First-principles data

* Co2PtNi in Amm2: LDA net magnetic moment μ 1.1 μ_B/atom
* Y3TiN in Pm-3m: SCAN (remark: doubtful) net magnetic moment μ 0.8 μ_B/atom
* MnCoZn2 in I4/mmm, at 9 GPa: mBEEF net magnetic moment μ 1.2 μ_B/atom
* CoPd2 in Pnma: r²SCAN net magnetic moment μ 0.9 μ_B/atom
* VAu6Li in P4/mmm: PBEsol net magnetic moment μ 0.0 μ_B/atom
* MnPt3 in P63/mmc: OFR2 net magnetic moment μ 1.1 μ_B/atom; vs expt.: MnPt3 (Cu3Au type, Pm-3m): saturation moment per atom = 1.01 μB (0 K, ordered state)
* Rh6CoPt in Cmmm: r²SCAN net magnetic moment μ 0.4 μ_B/atom
* VTiNbS6 in R3: TASK net magnetic moment μ 0.2 μ_B/atom
* WCr2PtP in P4/mmm: WC net magnetic moment μ 0.0 μ_B/atom
* MnFe8Ni3 in Pmmm, at the lattice parameters of MnFe8Pd3: PBEsol net magnetic moment μ 2.2 μ_B/atom
* Sr2HfNiO6 in P4/mmm: LDA net magnetic moment μ 0.0 μ_B/atom
* spinel CdCr2Se4 in Fd-3m: HSE03 net magnetic moment μ 0.9 μ_B/atom; vs expt.: saturation moment per atom = 0.854 μB (spinel)
* LaMnNP in P4/nmm, AFM, alternating (110) planes: rev-vdW-DF2+SOC net magnetic moment μ 0.0 μ_B/atom
* KNiGaF6 in P312, FM configuration: LDA (VWN) net magnetic moment μ 0.2 μ_B/atom
* Ru3Si in Fm-3m: WC net magnetic moment μ 0.4 μ_B/atom
* ZrNbCoSi2 in I-4m2: WC net magnetic moment μ 0.3 μ_B/atom
* TiZrVTe6 in Cm: HSE06 net magnetic moment μ 0.2 μ_B/atom
* BaMn2F6 in P-31m: HLE17 net magnetic moment μ 1.1 μ_B/atom
* MnTe in P63/mmc, -2% isotropic strain within the (0001) plane: LDA net magnetic moment μ 0.0 μ_B/atom
* ReCo2Si in Fm-3m, on the lattice of MnCo2Si: PBEsol (remark: doubtful) net magnetic moment μ 0.2 μ_B/atom
* MgMnSe2 in P4/mmm, at 10 GPa: r²SCAN (remark: not the ground state) net magnetic moment μ 1.2 μ_B/atom
* TiMo2TaO8 in P-6m2: rev-vdW-DF2 net magnetic moment μ 0.0 μ_B/atom
* VPt2Se5Te in P3m1: r²SCAN+SOC net magnetic moment μ 0.2 μ_B/atom
* CuBr2 in Pa-3: LDA (remark: doubtful) net magnetic moment μ 0.0 μ_B/atom